{"formula": "a-InGaZnO (In:Ga:Zn = 4:2:3)", "case": "O atom (bonded to 1 In, 1 Ga and 1 Zn; 3.32 Å from the defect) at an O vacancy holding one H (charge +1; as H on metal; the missing O was bonded to 1 In, 1 Ga and 1 Zn; nearest metals Ga at 1.8 Å, In at 2.1 Å, Zn at 2.4 Å, In at 3.2 Å and Zn at 3.3 Å)", "xc": "DFT (r2SCAN)", "remark": "not checked against measurements; a learned potential made the glass; without the cell's charged background, about 0.2 eV higher per unit of positive charge; with the core hole its sign may differ", "initial-state ΔBE(O 1s) vs. the O mean in the defect-free film [eV]": 0.11, "initial-state O 1s core-level binding energy shift relative to the same atom in the defect-free structure [eV]": 0.33}
{"formula": "low-density amorphous structure of InGaZnO₄ at 5.53 grams per cubic centimetre", "case": "O atom (bonded to 2 Ga and 1 Zn; to 1 In, 2 Ga and 1 Zn without the defect; 2.53 Å from the defect) at interstitial H (charge -1; as a hydroxyl; nearest metals Zn at 2.4 Å, Ga at 2.5 Å, In at 2.5 Å, In at 2.8 Å and Ga at 3.2 Å)", "xc": "DFT (r2SCAN)", "remark": "not checked against measurements; a learned potential made the glass; metals trap two of the electrons, and in HSE06 such forms are almost never as stable as charge +1; includes a lasting rearrangement of the glass; without the cell's charged background, about 0.2 eV higher per unit of positive charge; with the core hole its sign may differ", "initial-state ΔBE(O 1s) vs. the O mean in the defect-free film [eV]": 0.10, "initial-state O 1s core-level binding energy shift relative to the same atom in the defect-free structure [eV]": -0.58}
{"formula": "a-InGaZnO (In:Ga:Zn = 1:2:1)", "case": "O atom (bonded to 1 In and 2 Ga; 2.73 Å from the defect) at an O vacancy holding one H (charge -1; as H on metal; the missing O was bonded to 1 In, 2 Ga and 1 Zn; nearest metals Zn at 1.8 Å, In at 2.2 Å, Ga at 2.4 Å, Ga at 3.1 Å and Zn at 3.4 Å)", "xc": "DFT (r2SCAN)", "remark": "not checked against measurements; a learned potential made the glass; it may ionize in a larger cell; metals trap two of the electrons, and in HSE06 such forms are almost never as stable as charge +1; without the cell's charged background, about 0.2 eV higher per unit of positive charge; with the core hole its sign may differ", "initial-state ΔBE(O 1s) vs. the O mean in the defect-free film [eV]": 0.10, "initial-state O 1s core-level binding energy shift relative to the same atom in the defect-free structure [eV]": 0.23}
{"formula": "amorphous In-Ga-Zn oxide (In:Ga:Zn = 1:1:2)", "case": "O atom (bonded to 2 In, 1 Ga and 2 Zn; 3.97 Å from the defect) at interstitial H (charge -1; as H on metal; nearest metals Ga at 1.6 Å, Ga at 2.4 Å, In at 2.4 Å, Zn at 2.5 Å and Zn at 3.2 Å)", "xc": "DFT (r2SCAN)", "remark": "not checked against measurements; a learned potential made the glass; usually not the lowest form at this charge; without the cell's charged background, about 0.2 eV higher per unit of positive charge; with the core hole its sign may differ", "initial-state ΔBE(O 1s) vs. the O mean in the defect-free film [eV]": -0.03, "initial-state O 1s core-level binding energy shift relative to the same atom in the defect-free structure [eV]": -0.02}
{"formula": "a-InGaZnO (In:Ga:Zn = 1:3:2)", "case": "O atom (bonded to 2 In and 1 Ga; 2.98 Å from the defect) at an O vacancy (charge +2; the missing O was bonded to 1 In, 1 Ga and 1 Zn; nearest metals Zn at 2.4 Å, In at 2.5 Å, Ga at 2.8 Å, Zn at 3.1 Å and Zn at 3.3 Å)", "xc": "DFT (r2SCAN)", "remark": "not checked against measurements; a learned potential made the glass; without the cell's charged background, about 0.2 eV higher per unit of positive charge; with the core hole its sign may differ", "initial-state ΔBE(O 1s) vs. the O mean in the defect-free film [eV]": -0.54, "initial-state O 1s core-level binding energy shift relative to the same atom in the defect-free structure [eV]": -0.06}
{"formula": "amorphous In-Ga-Zn oxide (In:Ga:Zn = 1:4:1)", "case": "O atom (bonded to 3 Ga; 3.79 Å from the defect) (the 2nd highest in shift of 3 such) at interstitial H (charge -1; as a hydroxyl; nearest metals Ga at 2.4 Å, In at 2.4 Å, Ga at 2.6 Å, Ga at 2.7 Å and Ga at 3.3 Å)", "xc": "DFT (r2SCAN)", "remark": "not checked against measurements; a learned potential made the glass; metals trap two of the electrons, and in HSE06 such forms are almost never as stable as charge +1; includes a lasting rearrangement of the glass; without the cell's charged background, about 0.2 eV higher per unit of positive charge; with the core hole its sign may differ", "initial-state ΔBE(O 1s) vs. the O mean in the defect-free film [eV]": -0.01, "initial-state O 1s core-level binding energy shift relative to the same atom in the defect-free structure [eV]": -0.17}
{"formula": "amorphous ternary oxide containing indium and zinc in a mole ratio of 1 to 3", "case": "O atom (bonded to 1 In and 3 Zn; 2.84 Å from the defect) at interstitial H (charge -1; as H on metal; nearest metals Zn at 1.6 Å, Zn at 1.8 Å, In at 2.2 Å, Zn at 2.6 Å and Zn at 3.4 Å)", "xc": "DFT (r2SCAN)", "remark": "not checked against measurements; a learned potential made the glass; usually not the lowest form at this charge; includes a lasting rearrangement of the glass; without the cell's charged background, about 0.2 eV higher per unit of positive charge; with the core hole its sign may differ", "initial-state ΔBE(O 1s) vs. the O mean in the defect-free film [eV]": -0.12, "initial-state O 1s core-level binding energy shift relative to the same atom in the defect-free structure [eV]": -0.16}
{"formula": "amorphous In-Ga oxide (In:Ga = 3:1)", "case": "O atom (bonded to 2 In and 1 Ga; 2.53 Å from the defect) at an O vacancy holding two H (charge 0; as two H on metals; the missing O was bonded to 1 In and 2 Ga; nearest metals Ga at 1.9 Å, Ga at 2.0 Å, In at 2.3 Å, In at 3.2 Å and Ga at 3.2 Å)", "xc": "DFT (r2SCAN)", "remark": "not checked against measurements; a learned potential made the glass; with the core hole its sign may differ", "initial-state ΔBE(O 1s) vs. the O mean in the defect-free film [eV]": -0.11, "initial-state O 1s core-level binding energy shift relative to the same atom in the defect-free structure [eV]": -0.02}
{"formula": "amorphous ternary oxide containing indium and zinc in a mole ratio of 1 to 1", "case": "O atom (bonded to 4 In; 3.49 Å from the defect) at interstitial H (charge +1; as a hydroxyl; nearest metals Zn at 2.3 Å, Zn at 2.5 Å, In at 2.7 Å, Zn at 2.7 Å and In at 2.9 Å)", "xc": "DFT (r2SCAN)", "remark": "not checked against measurements; a learned potential made the glass; includes a lasting rearrangement of the glass; without the cell's charged background, about 0.2 eV higher per unit of positive charge; with the core hole its sign may differ", "initial-state ΔBE(O 1s) vs. the O mean in the defect-free film [eV]": 0.17, "initial-state O 1s core-level binding energy shift relative to the same atom in the defect-free structure [eV]": 0.02}
{"formula": "amorphous ternary oxide containing gallium and zinc in a mole ratio of 2 to 1", "case": "O atom (bonded to 1 Ga and 2 Zn; 3.39 Å from the defect) at an O vacancy holding two H (charge 0; as two H on metals; the missing O was bonded to 3 Ga; nearest metals Ga at 1.6 Å, Ga at 2.2 Å, Ga at 3.1 Å, Zn at 3.2 Å and Ga at 3.3 Å)", "xc": "DFT (r2SCAN)", "remark": "not checked against measurements; a learned potential made the glass; with the core hole its sign may differ", "initial-state ΔBE(O 1s) vs. the O mean in the defect-free film [eV]": -0.25, "initial-state O 1s core-level binding energy shift relative to the same atom in the defect-free structure [eV]": 0.36}
{"formula": "a-InGaZnO (In:Ga:Zn = 10:1:1)", "case": "O atom (bonded to 4 In; 3.38 Å from the defect) at interstitial H (charge +1; as a hydroxyl; nearest metals In at 2.5 Å, In at 2.6 Å, In at 2.7 Å, In at 2.9 Å and In at 3.1 Å)", "xc": "DFT (r2SCAN)", "remark": "not checked against measurements; a learned potential made the glass; includes a lasting rearrangement of the glass; without the cell's charged background, about 0.2 eV higher per unit of positive charge; with the core hole its sign may differ", "initial-state ΔBE(O 1s) vs. the O mean in the defect-free film [eV]": 0.13, "initial-state O 1s core-level binding energy shift relative to the same atom in the defect-free structure [eV]": 0.65}
{"formula": "amorphous Ga-Zn oxide (Ga:Zn = 1:2)", "case": "O atom (bonded to 1 Ga and 2 Zn; to 1 Ga and 3 Zn without the defect; 3.86 Å from the defect) at interstitial H (charge -1; as a hydroxyl; nearest metals Zn at 2.5 Å, Zn at 2.7 Å, Zn at 2.8 Å, Ga at 2.9 Å and Ga at 3.0 Å)", "xc": "DFT (r2SCAN)", "remark": "not checked against measurements; a learned potential made the glass; it may ionize in a larger cell; metals trap two of the electrons, and in HSE06 such forms are almost never as stable as charge +1; without the cell's charged background, about 0.2 eV higher per unit of positive charge; with the core hole its sign may differ", "initial-state ΔBE(O 1s) vs. the O mean in the defect-free film [eV]": 0.01, "initial-state O 1s core-level binding energy shift relative to the same atom in the defect-free structure [eV]": -0.34}